K<sub>4</sub>AuI<sub>2</sub>Cl (space group No. 10) by PBEsol → computed band gap 3.2 eV